Computed values

* KCrSeTe in R3m: r2SCAN+rVV10 electron effective mass 0.40 m_0
* CaF2 in Fm-3m, W substituting for Ca, 1 in 8: WC total magnetization of the cell 4 μ_B, largest atomic spin magnetic moment 2.472 μ_B
* PdNi₃In₆ in P3m1: BEEF-vdW (remark: doubtful: it includes the strain energy of another functional's geometry) E_f -0.2 eV atom⁻¹
* TaWV₂S₈ in Pmm2, Sb_V center (site 1 of 2), substituted fraction x = 1/4: PBEsol+DMFT largest persistent d-electron local moment in the paramagnet 0.896 μ_B, maximum short-time (τ = 0) d-shell moment 1.945 μ_B